Ti₃Co₂ (P4/mmm, #123) | r2SCAN (remark: the magnetic order is undecided) | net magnetization: 0.32 μB per atom
SrCuScS₃ (Cmcm, #63) | DD-r²SCANH with spin-orbit coupling | difference between the lowest direct and fundamental band gaps (E_dir − Eg) in DD-r2SCANH: 0.21 eV
Ti₉Fe₄Ir₃Bi₂ (Imm2, #44) | r2SCAN | maximum magnetic moment on an individual atom: 2.99 μ_B | magnetic polarization J: 0.00 T | magnitude of the spin polarisation of the Fermi-level density of states: 0.00 %
CdBeS₂ (Pna2₁, #33), P_S defect | the study of a defect (r²SCAN+rVV10, along one configuration coordinate) | acceptor-related photoluminescence bandwidth (room temperature): 0.34 eV | defect Huang-Rhys factor S: 7.9
matlockite-type NdOCl (001) | r2SCAN | surface energy σ: 0.26 J/m2
Hf₇AsO₁₆ (P1, #1) | r2SCAN | ρ: 9.47 g/cm³ | ΔE vs. competing phases: 52 meV atom⁻¹ | cohesive energy Ec: 7.31 eV/atom
Mg2InN (P63/mmc) | r2SCAN | ΔEf: -0.56 eV/atom
MgVO₂ (P2/c, #13) | r2SCAN | average volume per atom: 9.5 A^3/atom